{"compound": "Ni2Rh4Ti2B", "space_group": "I4/mmm, no. 139", "system": "substitutional Hf on the Ti site, 1 in every 8 substituted", "method": "vdW-DF3-opt1", "density of states within about 0.4 eV of the Fermi level [states/eV per atom]": 0.559}
{"compound": "AuNi8", "space_group": "I4/mmm, no. 139", "method": "EAM (force field)", "bulk modulus [GPa]": 170}
{"compound": "VB2F8", "space_group": "C2/m", "system": "neutral Cu interstitial, 33-atom cell", "method": "LDA+U", "net spin moment of the cell [μB]": 10, "largest spin moment on one atom [μB]": 2.914}
{"compound": "Os2RuZn3F18", "space_group": "P3, no. 143", "method": "DFT-LDA", "magnetic moment [μB/atom]": 0.25}
{"compound": "Li2KSbSe4", "space_group": "I-42m, no. 121", "method": "DFT (PBEsol)", "hole mass (harmonic mean over directions) [m_e]": 1.062, "shear modulus (Hill average) [GPa]": 11.58, "Young's modulus (Hill average) [GPa]": 29.80, "elastic constant C11 [GPa]": 45.63, "elastic constant C12 [GPa]": 23.35}
{"compound": "ordered CdSe0.5Te0.5", "space_group": "Cm, no. 8", "method": "DFT (PBEsol)", "volume [Å³/atom]": 31.1}
{"compound": "Mg2GeO4", "space_group": "Fd-3m", "system": "Lu substituting for Mg, 1 in 8", "method": "HSE06 hybrid DFT", "remark": "doubtful: it includes the strain energy of another functional's geometry", "substitution energy [eV]": 1.21}
{"compound": "FeRu2Nb", "space_group": "P4/mmm, no. 123", "system": "(110) surface, film thickness 8.8 Å", "method": "HSE06 hybrid DFT", "computed band gap [eV]": 0.00}
{"compound": "Mg2CdZnTe4", "space_group": "R3m", "method": "HSE06 hybrid DFT", "computed smallest direct gap [eV]": 2.065}
{"compound": "Al2Ga3B3P8", "space_group": "P222, no. 16", "method": "MS2", "volume [Å³/atom]": 16.7}
{"compound": "TiCoCuAl", "space_group": "F-43m", "system": "Zn substituting for Cu, 1 in 8", "method": "r2SCAN meta-GGA", "substitution energy [eV]": 0.10}
{"compound": "TaMo8", "space_group": "I4/mmm", "system": "(100) surface, 9.4 Å film", "method": "r2SCAN+SOC", "remark": "doubtful", "density of states within about 0.2 eV of the Fermi level [states/eV per atom]": 0.917}